Computed values

| Compound | Theory | Remark | Result |
|---|---|---|---|
| I4/mcm Ta2B(101) on Cmcm Sr2Ta2O7(010) | r2SCAN+rVV10 with HSE06 band edges | this method failed a lab check: a barrier's change between two metals on one substrate | electron barrier 0.0184 eV; hole barrier 4.34 eV |
| Pm3̄m NbRh₃ (100) grown on Fd3̄m C (100) | r2SCAN+rVV10 | - | shortest distance across 2.07 Å |